Computed values

At the r²SCAN level, Se at the Σ9 symmetric tilt grain boundary with [1-10] tilt axis and (221) habit plane in fcc Cu (solute coverage of one atom per 0.77 nm²) (remark: not checked against measurements) shows an E(solute at its as-cleaved free-surface site) − E(solute on a substitutional site in bulk Cu) of -2.50 eV. According to r²SCAN, Ru at the Cu(111)/TaN(0001) coincidence interface with Ta-terminated WC-type TaN (one solute atom per 0.66 nm², with TaN strained -0.6% and -0.6% to fit a 4:3 surface-cell match at 30° rotation) (remark: not checked against measurements; an idealized interface, with no sites tried inside the TaN; the host has moments that may be an artifact; the conductor would break within itself first) has a free-surface segregation energy of a solute from a substitutional site in bulk Cu to the Cu fracture surface (negative if bound) of 0.15 eV.